1. SiH2Cl(ads) on TiSi2(111) (C54 phase, Si-terminated, precovered with N(CH3)2 at 3.7 × 10¹⁴ cm⁻²), surface cell area 1.36 nm²: rev-vdW-DF2 (remark: the layer rearranges into a higher form than its reference, and a lower one may exist) minimum Si-Si bond length between adsorbate and surface 2.36 Å, intra-adsorbate Si–H bond length 1.50 Å, intra-adsorbate Si–Cl bond length 2.12 Å
2. InGaZnO4 in the amorphous phase, Zn atom (neighbours O at 1.88, 1.92, 1.98 and 2.18 Å; nearest metal In at 3.00 Å; 1.92 Å from the defect) at an O vacancy (charge +1; the missing O was bonded to 1 In and 3 Zn; nearest metals Zn at 1.9 Å, Zn at 2.0 Å, In at 2.2 Å, Zn at 2.4 Å and Ga at 3.4 Å): DFT (r2SCAN) (remark: a learned potential made the glass; it may ionize in a larger cell; this form is never the stable one in HSE06) site-projected s spin magnetisation (PAW sphere) 0.007 electrons, spin-up minus spin-down p occupancy of the atom's PAW sphere 0.005 electrons, d-projected spin population within the atomic PAW sphere 0.003 electrons
3. Pt_3 cluster on the clean α-Al2O3(0001) surface, lowest in energy among the flat-lying isomers: r2SCAN+rVV10 (remark: the flat form isn't level) minimum Pt-Pt interatomic distance in the cluster 2.43 Å, shortest distance to a surface O atom 2.10 Å, overall charge state of the cluster from Bader charge analysis -0.47 e, ms of the cluster (Hirshfeld, net) 1.7 Bohr magnetons, cluster–support adhesion energy, E_adh (gas-phase cluster fixed in the adsorbed geometry as reference, positive for binding) 4.48 eV
4. amorphous In-Ga-Zn oxide (In:Ga:Zn = 1:2:1), Ga atom (bonded to 5 O at 1.84 to 2.14 Å), defect-free, quenched sample 1: r2SCAN with semicore states (remark: such values missed their lab check; a learned potential made the glass) ⁷¹Ga quadrupolar coupling constant C_Q 15.9 MHz
5. gas-phase dissociative ionization e⁻ + Ru(allyl)I(CO) → Ru(allyl)I⁺ + CO + 2 e⁻: ωB97M-V//ωB97X-D3(BJ) (remark: not checked against measurements; far from the other functionals; a ground state's spin is unsure) thermochemical threshold at 0 K 9.63 eV
6. elementary step *Al(CH3)2 + *RhCl3 → *Al(CH3)2Cl + *RhCl2 on the Rh(111) surface: RPBE//rev-vdW-DF2 (remark: close to its periodic image, so may depend on the cell's size; only an estimate, as no saddle converged) activation barrier from reactants adsorbed at infinite separation 0.28 eV
7. otherwise hydrogen-terminated 4H-SiC(0001) surface, reaction SiH3* + H* → SiH2* + H2(g) (elimination from an adsorbed fragment; the group's H leaves with the other site's H, and its Si atom bonds to that site) at two neighbouring top atoms (Si-SiH3 and Si-H), 0.98 nm² supercell: RPBE//r2SCAN+rVV10 (remark: not checked against measurements) activation energy 2.93 eV, transition-state energy relative to the adsorbed products 1.77 eV
8. bulk tetragonal (P4mm) BaTiO3, at -0.6% biaxial strain in its (001) plane: r2SCAN+rVV10 (remark: not checked against measurements) spontaneous polarization normal to (001) 37.4 μC/cm²
9. amorphous SiO2 with a methylated surface, used as a model of SiOCH, having 2.8 Si-CH3 and 1.4 OH per square nanometer, tricarbonyl(1,3-cyclohexadiene)ruthenium adsorbed on a full inhibitor layer of (dimethylamino)trimethylsilane (bound by SiMe3(NMe2) + H* → SiC3H9* + C2H7N; 0.7 per nm²), 1.45 nm² supercell, gas pressure 10 Pa: transition-state theory on rev-vdW-DF2//r2SCAN+rVV10 (remark: not checked against measurements; one patch of a glass that a learned potential made; the slab may have a lower form; with estimated vibrations) log10 θeq of the intact molecule at 250 °C, neglecting reactions -9.4
10. Ti at the Σ5 (310)[001] symmetric tilt grain boundary in fcc Cu, substitutional at Cu site, 2.47 solute atoms/nm²: DFT (r2SCAN) closest Ti-Cu approach 2.63 Å, Bader partial charge on the Ti solute 1.46 e, change in grain boundary normal expansion with respect to the clean boundary 0.05 Å
11. polar orthorhombic (Pca21) ZrO2 with Nb on 12.5% of the cation sites and N on 6.25% of the anion sites, stress-free, one quasi-random Zr28Nb4O60N4 cell, single domain, axis 1 the long one and 3 along the polarization as counted from fluorite: DFT (LDA) (remark: not checked against measurements) C44 85 GPa, C55 93 GPa, C66 129 GPa
12. bond scission of adsorbed CHCHC that gives CHC* and CH* on the Al-terminated (100) surface of RuAl: optB88-vdW//rev-vdW-DF2 (remark: not checked against measurements) reaction energy at infinite separation of the adsorbed species 1.08 eV
13. interstitial hydrogen in amorphous indium gallium zinc oxide (In:Ga:Zn = 1:1:4), mean of the values at the individual sites: DD-PBE0 (remark: a learned potential made the glass; not checked against measurements; some of its traps are shallow in r2SCAN, and may ionise in a larger cell) energy difference at charge -1 (hydroxyl next to two trapped electrons minus hydride) -0.43 eV
14. amorphous InGaZnO_x (In/Ga/Zn molar ratio 4/1/1), Zn atom (bonded to 4 O; 2.19 Å from the defect) at interstitial H (charge -1; as a hydroxyl; nearest metals Zn at 2.2 Å, In at 2.4 Å, In at 2.6 Å, Ga at 2.7 Å and Zn at 3.2 Å): DFT (r2SCAN) (remark: such values missed their lab check; a learned potential made the glass; the structure isn't a minimum in HSE06; metals trap two of the electrons, and in HSE06 such forms are almost never as stable as charge +1; includes a lasting rearrangement of the glass) nuclear quadrupole coupling constant C_Q of ⁶⁷Zn 26.6 MHz, quadrupole asymmetry parameter η 0.33
15. amorphous indium gallium oxide with an atomic In:Ga ratio of 3:1, O atom (bonded to 1 In and 2 Ga; 3.41 Å from the defect) at an O vacancy holding two H (charge 0; as two H on metals; the missing O was bonded to 1 In and 2 Ga; nearest metals Ga at 1.9 Å, Ga at 2.0 Å, In at 2.3 Å, In at 3.2 Å and Ga at 3.2 Å): HSE06 on r2SCAN geometries (remark: such values missed their lab check; a learned potential made the glass) electric quadrupole coupling constant C_Q of the O-17 nucleus 6.30 MHz
16. Hacac* → acac* + H* on the Mo(110) surface, Hacac: acetylacetone (enol), acac: acetylacetonate: harmonic transition-state theory on r2SCAN+rVV10//rev-vdW-DF2 (remark: the same calculation in rev-vdW-DF2 missed its lab check on barriers) log10 of the forward rate constant in s⁻¹ at 200 °C 8.1, log10 of the forward rate constant in s⁻¹ at 300 °C 9.1, log10 of the forward rate constant in s⁻¹ at 400 °C 9.8, log10 of the site-normalized backward rate constant in s⁻¹ at unit coverages, 300 °C -3.5, log₁₀ of the surface reaction probability per collision from the gas phase at 300 °C 0.0